Task: estimate the r2SCAN+rVV10 result for Li(110) in contact with Re-terminated ReB2(0001).
Answer: work of interfacial separation per unit area 2.13 J/m2, work of adhesion (capped at twice the metal surface energy) 1.10 J/m2, contact angle 0 degrees and interfacial separation 2.36 Å

Task: estimate the r2SCAN result for amorphous SiO2/largely crystalline HfO2 with a layer of Nd-Sm oxide containing 75% Nd and 25% Sm (remark: a learned potential made the glass).
Answer: gate threshold voltage shift -0.480 V, Δt (thickness added to the stack) 2.746 Å and formation energy E_f per cation (crystalline oxide reference) -0.356 eV